DFT results

When a neutral Se vacancy (next to 3 Cd and 1 Zn) in CdZnSSe [P3m1] (32-atom cell, from the pure elements) is calculated with PBE, the formation energy E$_f$ is 2.02 eV. We ran PET-OMAD-S (machine-learned potential) on the $\mathrm{H_{i}}^{0}$ defect in 3C-carborundum (54-site supercell, μ_C at the C-rich limit) and found that its formation energy E$_f$ is 1.57 eV. When a neutral O vacancy (5-fold site) in HgBa2CuO4 [P4/mmm] (32-atom cell, from the pure elements) is calculated with PBEsol, the formation energy E$_f$ is 2.24 eV. When the $\mathrm{N_{i}}^{0}$ defect in gallium scandium nitride Ga$_5$ScN$_6$ [R3, rhombohedral] (24-atom host supercell, chemical potentials taken from the elemental phases) is calculated with r²SCAN, the formation energy E$_f$ is 3.34 eV. We ran SevenNet-l3i5 (machine-learned potential) on the $\mathrm{V_{Pb}}^{0}$ defect (site 2 of 2) in magnesium lead selenide MgPb$_3$Se$_4$ [R-3m, rhombohedral] (32-atom host supercell, chemical potentials taken from the elemental phases) and found that its formation energy E$_f$ is 1.53 eV. When the $\mathrm{Al_{As}}^{0}$ defect (site 1 of 3) in gallium aluminum arsenide GaAl$_7$As$_8$ [C2/m, monoclinic] (32-atom host supercell, chemical potentials taken from the elemental phases) is calculated with SevenNet-0 (machine-learned potential), the formation energy E$_f$ is 1.06 eV. We ran PET-OMat-S+D3(BJ) (machine-learned potential) on the $\mathrm{V_{Ga}}^{0}$ defect (site 1 of 2) in γ-gallium(II) selenide (28-atom supercell at -1% equibiaxial strain parallel to (0001), Ga-rich growth conditions) and found that its formation energy E$_f$ is 2.17 eV. We ran PBE+D3 on the $\mathrm{V_{Al}}^{0}$ defect (site 1 of 2) in barium strontium aluminum arsenide BaSrAl$_2$As$_2$ [Pm, monoclinic] (24-atom host supercell, chemical potentials taken from the elemental phases) (remark: doubtful) and found that its formation energy E$_f$ is 0.06 eV. We ran PBEsol on the $\mathrm{V_{P}}^{0}$ defect in Al$_2$PAs [R3m, rhombohedral] (52-atom host supercell, chemical potentials taken from the elemental phases) (remark: doubtful: it includes the strain energy of another functional's geometry) and found that its formation energy E$_f$ is 3.92 eV. When the $\mathrm{V_{Sc}}^{0}$ defect (site 3 of 3) in yttrium scandium indium nitride YSc$_3$InN$_5$ [Imm2, orthorhombic] (30-atom host supercell, chemical potentials taken from the elemental phases) is calculated with PBE (remark: doubtful: it includes the strain energy of another functional's geometry), the formation energy E$_f$ is 8.55 eV. We ran rVV10 on a neutral Se-on-S antisite (next to 3 Mo) in TiMoS2Se2 [P3m1] (24-atom cell, from the pure elements) and found that its formation energy E$_f$ is 0.46 eV. We ran r²SCAN on the $\mathrm{V_{Sn}}^{0}$ defect in SnGe$_3$SSe$_3$ [R3m, rhombohedral] (32-atom host supercell, chemical potentials taken from the elemental phases) and found that its formation energy E$_f$ is 0.51 eV. We ran PET-OMat-S (machine-learned potential) on the $\mathrm{H_{i}}^{0}$ defect in intermetallic TaNb$_3$ [Fm-3m, cubic] (32-site supercell, μ_Ta at the Ta-rich limit) and found that its formation energy E$_f$ is -0.35 eV. We ran PET-MAD-S 1.6 (machine-learned potential) on a neutral Cd vacancy (next to 3 S and 3 Se) in Cd2Sn2SSe3 [R3m] (32-atom cell, from the pure elements) and found that its formation energy E$_f$ is 1.07 eV. When a neutral In-on-Ga antisite (site 1 of 2) in Ga2AlInO6 [R3] (40-atom cell, from the pure elements) is calculated with PBE (remark: doubtful: it includes the strain energy of another functional's geometry), the formation energy E$_f$ is 1.76 eV. When the $\mathrm{V_{W}}^{0}$ defect in tungsten titanium oxide WTiO$_4$ [Pnc2, orthorhombic] (24-atom host supercell, chemical potentials taken from the elemental phases) is calculated with PBEsol, the formation energy E$_f$ is 0.07 eV. We ran PET-OMat-S (machine-learned potential) on the $\mathrm{V_{Ti}}^{0}$ defect (site 3 of 4) in intermetallic Ti$_4$NiAl$_{11}$ [P4mm, tetragonal] (32-atom host supercell, chemical potentials taken from the elemental phases) and found that its formation energy E$_f$ is 1.13 eV. We ran SevenNet-l3i5 (machine-learned potential) on the $\mathrm{V_{O}}^{0}$ defect (next to 2 Li and 1 Ta) in lithium tantalum niobium oxide Li$_2$TaNbO$_6$ [Amm2, orthorhombic] (30-atom host supercell, chemical potentials taken from the elemental phases) and found that its formation energy E$_f$ is 5.38 eV. We ran MACE-MPA-0+D3(BJ) (machine-learned potential) on the $\mathrm{O_{i}}^{0}$ defect in hafnium zirconium oxide Hf$_3$ZrO$_8$ [I-42m, tetragonal] (24-atom host supercell, chemical potentials taken from the elemental phases) and found that its formation energy E$_f$ is 2.20 eV. When the $\mathrm{Mo_{W}}^{0}$ defect in intermetallic WMoCuAl$_5$ [Cmmm, orthorhombic] (biaxially strained by +1.5% in the (110) plane (ordered-cell indices), supercell of 32 atoms, chemical potentials of the pure elements) is calculated with PET-OMat-S (machine-learned potential), the formation energy E$_f$ is -0.47 eV. When the $\mathrm{Ga_{As}}^{0}$ defect (site 1 of 2) in Ga$_3$PAs$_2$ [P3m1, trigonal] (24-atom supercell under +0.5% (0001) biaxial strain ({111} of the parent cubic lattice), pure-element chemical potentials) is calculated with PBE (remark: doubtful), the formation energy E$_f$ is 1.64 eV. When the $\mathrm{H_{i}}^{0}$ defect in intermetallic YTi$_2$Ga$_4$ [I4/mmm, tetragonal] (28-atom host supercell, chemical potentials taken from the elemental phases) is calculated with AM05 (remark: doubtful: it includes the strain energy of another functional's geometry), the formation energy E$_f$ is -0.29 eV. We ran SevenNet-l3i5 (machine-learned potential) on a neutral Cu interstitial in MgPbSeTe [R3m] (28-atom cell, from the pure elements) and found that its formation energy E$_f$ is 0.43 eV. We ran PBE on a neutral Ge interstitial in PbSi2Ge3 [P3m1] (24-atom cell, from the pure elements) and found that its formation energy E$_f$ is 0.88 eV. We ran r²SCAN on the $\mathrm{V_{Nb}}^{0}$ defect in A15 Nb$_3$Sb (32-site supercell, μ_Nb at the Nb-rich limit) and found that its formation energy E$_f$ is 2.58 eV. We ran PBE on the $\mathrm{V_{Se}}^{0}$ defect (next to 3 Sn) in HfSn$_2$S$_4$Se$_2$ [P3m1, trigonal] (36-atom host supercell, chemical potentials taken from the elemental phases) (remark: doubtful: it includes the strain energy of another functional's geometry) and found that its formation energy E$_f$ is 0.96 eV. When the $\mathrm{F_{i}}^{0}$ defect in rutile (titania) (24-site supercell, μ_O at the O-rich limit) is calculated with RPBE (remark: doubtful: it includes the strain energy of another functional's geometry), the formation energy E$_f$ is 1.80 eV. We ran r²SCAN on a neutral Au vacancy in ScAuGe [P63mc] (36-atom cell, from the pure elements) (remark: doubtful: it includes the strain energy of another functional's geometry) and found that its formation energy E$_f$ is 1.31 eV. We ran optB88-vdW on the $\mathrm{V_{W}}^{0}$ defect (site 2 of 2) in tantalum tungsten molybdenum sulfide TaW$_2$MoS$_8$ [P3m1, trigonal] (36-atom host supercell, chemical potentials taken from the elemental phases) (remark: doubtful: it includes the strain energy of another functional's geometry) and found that its formation energy E$_f$ is 5.72 eV. When a neutral Pd-on-Ti antisite in TiPdSi2 [Pmn21] (32-atom cell, from the pure elements) is calculated with r²SCAN (remark: doubtful: it includes the strain energy of another functional's geometry), the formation energy E$_f$ is 1.35 eV. When the $\mathrm{V_{Ni}}^{0}$ defect in hexagonal Ni$_3$Sn (24-site supercell, μ_Ni at the Ni-rich limit) is calculated with PBE, the formation energy E$_f$ is 0.81 eV. When the $\mathrm{V_{N}}^{0}$ defect (site 2 of 3) in tantalum niobium nitride TaNb$_4$N$_5$ [P-6m2, hexagonal] (40-atom host supercell, chemical potentials taken from the elemental phases) is calculated with PET-OMAD-S (machine-learned potential), the formation energy E$_f$ is 3.72 eV.